Computed values

single Cl adatom on a free-standing 2H-WSe2 monolayer biaxially strained by −2% (compressive)
functional: HSE06 hybrid DFT
remark: not checked against measurements
binding energy of the free neutral atom to the sheet (positive if bound): 0.67 eV

a-In–Ga–Zn–O with cation ratio In:Ga:Zn = 2:1:3, O atom (bonded to 2 In and 2 Zn; 3.20 Å from the defect) at an O vacancy (charge 0; the missing O was bonded to 1 In and 3 Zn; nearest metals In at 1.4 Å, Zn at 1.9 Å, Zn at 2.0 Å, Zn at 2.2 Å and Zn at 3.2 Å)
functional: r2SCAN meta-GGA
remark: such values missed their lab check; a learned potential made the glass
oxygen-17 quadrupolar coupling C_Q: 2.27 MHz
η (EFG): 0.68

amorphous oxide of In and Zn in the atomic ratio 2:1, In atom (bonded to 6 O; 3.47 Å from the defect) at interstitial H (charge -1; as H on metal; nearest metals Zn at 1.8 Å, In at 1.9 Å, Zn at 2.3 Å, Zn at 2.9 Å and In at 3.5 Å)
functional: HSE06 on r²SCAN geometries
remark: such values missed their lab check, which had only other elements; a learned potential made the glass; usually not the lowest form at this charge; the sign means little, as η is near 1
¹¹⁵In NQCC (C_Q): -194 MHz

amorphous InGaZnO4 with 6.9 OH groups/nm², N atom (in C2H7GaNO; bonded to 2 C and Ga, and to Ga of the surface) of the adsorbed product of the step O-Ga(NMe2)2* + H2O → O-Ga(NMe2)(OH)* + HNMe2 (earlier: Ga(NMe2)3 monomer binds at O-H and loses NMe2 as HNMe2), coverage 0.86 per nm²
functional: r²SCAN on r²SCAN+rVV10 geometries
remark: one small patch, and a learned potential made the glass; the surface is metastable, as it has a lower form; the product may have lower forms
Bader effective charge of nitrogen in the ground state: -1.25 e
QTAIM charge of N in the presence of the core hole, including the hole's charge: -1.20 e
Bader electrons gained by the adsorbate upon core-hole creation (overestimates the charge transfer): 0.29

dissociation of adsorbed cyclo[CH2CH2CHCHCH] into adsorbed CpH and H on the Si/Ti-terminated Ti5Si3(0001) surface
functional: r²SCAN+rVV10//rev-vdW-DF2
remark: the same calculation in rev-vdW-DF2 missed its lab check; run without spin, with rev-vdW-DF2's change with spin added; the program warned about an electronic state
reaction barrier measured from the adsorbed reactant: 0.84 eV

bare (101) surface of anatase TiO2, ordered monolayer of the thiol C7H8S (R-SH → RS* + H*, R = benzyl, H* on a surface anion), 5.17 molecules per nm², 2 per cell
functional: rev-vdW-DF2
remark: not checked against measurements; protons moved, so the layer isn't quite the equation's product
reaction energy per molecule relative to the uncoated surface and gas-phase molecules (negative = favorable): -0.93 eV
monolayer formation energy per unit area from the uncoated surface and the gas (negative if favourable): -4.8 eV/nm²

TaF* → Ta* + F* on Si-terminated TaSi2(10-12) with 3.9 Cl/nm² precoverage, 1.53 nm² cell
functional: harmonic transition-state theory on rev-vdW-DF2
remark: this method missed its lab check on clean surfaces' barriers
200 °C forward rate constant, log10(k/s⁻¹): -1.7
300 °C forward rate constant, log10(k/s⁻¹): 0.8
400 °C forward rate constant, log10(k/s⁻¹): 2.5

a 6-atom Fe cluster on bare TiC(100), lowest flat-lying form
functional: r²SCAN+rVV10
remark: its magnetic state differs between methods
minimum Fe-Fe interatomic distance in the cluster: 2.31 Å
min. distance to a surface carbon atom: 1.88 Å
qB(cluster): 1.03 e
net spin magnetization of the cluster by Hirshfeld partitioning: 17.8 μ_B
metal–support adhesion energy of the whole cluster, with the free cluster held in its adsorbed shape (positive if bound): 12.68 eV

excess Co atom in non-crystalline Ga2O3, Fermi level at mid-gap
functional: PBEsol on r²SCAN geometries
remark: not checked against measurements; a learned potential made the glass; this method may prefer other sites
most stable charge state: 2 e

tetragonal SrTiO3 (space group I4/mcm), Al on Ti's site next to a vacancy of O, charge +2, spin 1/2, on the O site with 4 Sr and 2 Ti at a mean 2.49 Å, about C1 symmetry, nucleus: Ti with 6 O at 1.83 to 2.28 Å, 2.28 Å from the atom with the most spin, mean of 2 alike
functional: DD-PBE0 on HSE06 geometries
remark: some of the distortion may be the host's own
A_iso(⁴⁷Ti): 0.75 MHz
dipolar hyperfine constant T for ⁴⁷Ti (A∥ = a_iso + 2T): -0.29 MHz
CQ(⁴⁷Ti): 30.2 MHz
spin density integrated over the atom's Voronoi cell: -0.005 electrons

amorphous oxide of In and Ga in the atomic ratio 3:1, In atom (neighbours O at 2.07, 2.13, 2.15, 2.21, 2.27 and 2.43 Å; nearest metal Ga at 2.94 Å; 4.46 Å from the defect) at an O vacancy with one H 3.4 Å away (charge 0; as H on metal; the missing O was bonded to 2 In and 1 Ga; the metals nearest to the vacant site are In at 2.0 Å, In at 2.1 Å, In at 3.4 Å, In at 3.5 Å and In at 3.7 Å)
functional: r2SCAN meta-GGA
remark: a learned potential made the glass; this form is never the stable one in HSE06
site-projected s spin magnetisation (PAW sphere): 0.001 electrons
p contribution to the atom's net spin in its projector augmented-wave (PAW) sphere: 0.000 electrons
on-site d spin population (PAW sphere): 0.001 electrons

hydrogen interstitial defect in a-In-W-O, In/W = 5/1
functional: HSE06 hybrid DFT
remark: a learned potential made the glass; not checked against measurements
between-site standard deviation of EOH − E_hydride (charge state -1, OH adjacent to two trapped electrons): 0.45 eV

AlAs (F-43m) with Se on 3.12% of the As sites (6.8×10²⁰ cm⁻³), periodic array of neutral dopants, at the undoped r2SCAN lattice, no spin-orbit coupling
functional: HSE06 on r²SCAN geometries
remark: not checked against measurements
free-electron density normalized to the dopant density (n/N_dop): 1
theoretical undoped host band gap: 2.086 eV

N2 O1 Si2 (space group Cmc21), boron-nitrogen pair (BSi–NO), charge +1, spin 1/2, about C1 symmetry, nucleus: Si with 1 O at 1.60 Å and 3 N at 1.70 to 1.81 Å, 2.68 Å from the atom with the most spin
functional: PBEsol on HSE06 geometries
remark: the isotropic part lacks core polarization
²⁹Si isotropic hf coupling (Axx + Ayy + Azz)/3: -46.3 MHz
A_dip(²⁹Si) (A∥ = A_iso + 2A_dip): -5.02 MHz

hydroxylated monoclinic HfO2(-111), with 2.3 terminal OH and 2.3 bridging OH per nm², reaction O-H* + SiH2(NHtBu)2 → O-SiH2(NHtBu)* + tBuNH2 (first ligand exchange), 1.31 nm² cell
functional: r²SCAN+rVV10
outward dipole moment change Δμ per cell after the reaction step, relative to the surface before it, excluding any gas-phase product: 0.43 e Å

H-passivated Si(001)-2×1, neutral In atom on Si's site, 2.36 nm² cell
functional: r²SCAN+rVV10
remark: this method missed its lab check
E_seg (9th → 6th atomic layer), negative when favorable: -0.03 eV
segregation energy from the ninth atomic layer to the top atomic layer, with that site's H gone to the gas as ½ H2 (negative if favourable): -0.63 eV

β-Si3N4(0001) with 6.0 OH and 6.0 NH per nm², band of the antisymmetric Si-N stretch of NH bonded to two Si (mixed with the bend of OH bonded to Si; one mode per cell) at the reacting site after the step O-H* + HfCl4 → O-HfCl3* + HCl, 1.5 nm² cell
functional: rev-vdW-DF2
remark: not checked against measurements; the product may have lower forms
IR intensity per cell with the field normal to the surface: 0.1 km/mol

hydroxylated α-cristobalite SiO2(101) (single silanols, 4.9 OH/nm²), N atom (in C4H12N2Sb; bonded to 2 C and Sb; one of 2 alike) of the adsorbed product of the step O-H* + Sb(NMe2)3 → O-Sb(NMe2)2* + HNMe2, coverage 0.61 per nm²
functional: r²SCAN ΔSCF on r²SCAN+rVV10 geometries
remark: not checked against measurements; the product may have lower forms
initial-state part of the N 1s shift (relative to N bonded to 2 C and Sb in gaseous Sb(NMe2)3): 1.12 eV

clean Ir(111), band of the symmetric Si-F stretch of F bonded to Si (one mode per cell) at the reacting site before the step F* + SiF3* → SiF4 (earlier: SiF4 dissociates at its bond to F), 1.0 nm² cell
functional: DFT (PBEsol)
mean bond distance of the stretching bonds: 1.603 Å

bare rutile SnO2(110), ordered monolayer of the thiol C6H5F9S (R-SH → RS* + H*, R = 1H,1H,2H,2H-perfluorohexyl, H* on a surface anion), 1.86 molecules per nm², 2 per cell
functional: r²SCAN+rVV10 on rev-vdW-DF2 geometries
remark: this kind of calculation missed its lab check; sensitive to the slab's thickness; such changes were mostly too negative
ΔΦ (vacuum level shift, no band bending): -0.56 eV

wurtzite-type ZnO with cadmium substituted on 8.33% of the cation sites, (0001) film at +1% biaxial strain, one quasi-random Zn44Cd4O48 cell, single domain
functional: r2SCAN meta-GGA
remark: not checked against measurements
e33: 1.45 C/m2
e31: -0.56 C/m2
e15: -0.46 C/m2
effective piezoelectric stress coefficient e31,f of a clamped film: -1.39 C/m2

Sn substituting for Ga near the a-HfO2/a-InGa3Zn2O8 interface, 6.3 Å into the amorphous InGa3Zn2O8 from interface 1, at a site bonded to 5 O
functional: HSE06 hybrid DFT
remark: one site in one model; shallow levels aren't counted
charge state stable throughout the band gap of amorphous InGa3Zn2O8: 1 e

As1 B1 (space group F-43m), in tension along [210], other stresses relaxed
functional: r2SCAN meta-GGA
[001] lateral strain at a longitudinal tensile strain of 1%: -0.2 %
[001] lateral strain at a longitudinal tensile strain of 2.5%: -0.5 %
[001] lateral strain at a longitudinal tensile strain of 5%: -1.0 %
[001] lateral strain at a longitudinal tensile strain of 7.5%: -1.5 %
[001] lateral strain at a longitudinal tensile strain of 10%: -2.0 %
[001] lateral strain at a longitudinal tensile strain of 12.5%: -2.5 %

3C-SiC, scandium at the silicon position (ScSi), 3C polytype, charge 0, spin 1/2, about C3v symmetry, nucleus: Si with 4 C at 1.84 to 1.90 Å, 3.86 Å from the atom with the most spin, mean of 6 alike
functional: HSE06 hybrid DFT
spin density integrated over the atom's Voronoi cell: 0.000 electrons

Ni (space group Fm-3m), surface step with line direction [010] on the (100) plane, unreconstructed, one layer high, from the vicinal (401) surface with terraces 6.9 Å wide, for the Ni atom with 11 neighbours within 2.94 Å
functional: DFT (PBEsol)
displacement u⊥ from the bulk lattice site (normal to the vicinal plane, positive outwards): 0.04 Å
mean bond strain with respect to the bulk crystal: -0.5 %
εd − EF (occupied states only): -2.04 eV
atomic moment μat: 0.65 μ_B

Nb in place of one Ir atom 0.3 Å below the Al/Ir-terminated IrAl(110) surface
functional: rev-vdW-DF2
remark: this method missed its lab check on pure metals
E_sub (Nb replacing Ir, solid Nb and Ir as references): 1.22 eV
impurity segregation energy, E(this site) − E(same site type 4.4 Å deep): -1.43 eV

antipolar Pbca polymorph of HfO2 co-substituted with yttrium (6.25% of metal sites) and gadolinium (6.25% of metal sites) and compensated by oxygen vacancies (3.12% of oxygen sites), stress-free, one quasi-random Hf28Y2Gd2O62 cell
functional: DFT-LDA
remark: not checked against measurements
energy relative to the polar orthorhombic Pca2_1 phase: -3.9 meV per formula unit

Si-Ge bond breaking by F⁻(aq) in SiGe modeled as a SiHF2-GeH3 cluster, 3 further explicit waters, etchant at 1 mol/L, associative path
functional: ωB97M-V/SMD//B3LYP-D4
remark: this method missed its lab check; the change with temperature is unreliable; ωB97M-V's barriers for Ge and SiGe are far above those from measured etch rates
largest free energy barrier at 80 °C measured from the reactants or any preceding minimum: 44.9 kJ mol⁻¹
lg(k/s⁻¹) per bond from Eyring theory at 80 °C and c(etchant) = 1 mol/L: 6.2

Si-O bond of Si(OH)2-O in the Si(OH)2O(SiH2O)3 ring broken by aqueous H2F3⁻, as a cluster model of SiO2, 3 further explicit waters, etchant at 1 mol/L, associative path
functional: ωB97M-V/C-PCM//B3LYP-D4
remark: this method missed its lab check
largest free energy barrier at 25 °C measured from the reactants or any preceding minimum: 49.4 kJ mol⁻¹
lg(k/s⁻¹) per bond from Eyring theory at 25 °C and c(etchant) = 1 mol/L: 4.1

clean Rh(111), surface Rh atom (bonded to 9 Rh, and to Ga of the adsorbate; level with the adsorbate-free surface's top heavy atom; one of 2 alike) beside reacted GaCl3 (split into ClGa (on Rh) and 2 × Cl (on Rh)), coverage 1.01 per nm²
functional: r²SCAN ΔSCF on r²SCAN+rVV10 geometries
remark: its lab check passed, but had no case like this; other products may be lower
Rh 3d5/2 BE (vs. EF, one-point calibration to experiment): 306.79 eV
Rh 3d5/2 binding energy shift relative to the substrate peak: -0.43 eV
initial-state part of BE(Rh 3d5/2) − BE(substrate Rh 3d5/2): -0.56 eV
final-state relaxation term in BE(Rh 3d5/2) − BE(substrate Rh 3d5/2): 0.13 eV

amorphous oxide of In and Ga in the atomic ratio 2:1, O atom (bonded to 2 In and 2 Ga; 3.62 Å from the defect) at interstitial H (charge -1; as a hydroxyl; nearest metals In at 2.4 Å, Ga at 2.4 Å, In at 2.6 Å, In at 2.6 Å and In at 3.1 Å)
functional: HSE06 on r²SCAN geometries
remark: such values missed their lab check; a learned potential made the glass; metals trap two of the electrons, and in HSE06 such forms are almost never as stable as charge +1; includes a lasting rearrangement of the glass
oxygen-17 quadrupolar coupling C_Q: 3.32 MHz

Si2H6(ads) → SiH3SiH2(ads) + H(ads) on Ru(0001) at a F precoverage of 11.8 nm⁻², 1.02 nm² cell
functional: harmonic transition-state theory on RPBE//rev-vdW-DF2
remark: it may split as it lands; the barrier may be too high, as the path starts above the reactants' lowest state; an earlier saddle may be higher
200 °C forward rate constant, log10(k/s⁻¹): 5.3
300 °C forward rate constant, log10(k/s⁻¹): 6.8
400 °C forward rate constant, log10(k/s⁻¹): 7.9